Calculated properties

Q: What does r²SCAN+U+rVV10 give for C2H12F4N2O2V (P2_1)?
A: The energy of formation is -1.14 eV/atom.